Compound & Symmetry & Case & Method & Formation energy [eV per atom] \\
\hline
CaPb2 & R-3m & - & PET-MAD-S 1.6 (machine-learned potential) & -0.43 \\
MnPt$_2$Sb & Fm$\bar{3}$m, no. 225 & - & PET-OMat-S (machine-learned potential) & -0.23 \\
NiGa$_2$ & P4/mmm, no. 123 & - & LDA & -0.32 \\
Sc$_4$CSeS$_2$ & Imma, no. 74 & ordered Imma structure with 62% unlike-atom pairs & r²SCAN & -1.78 \\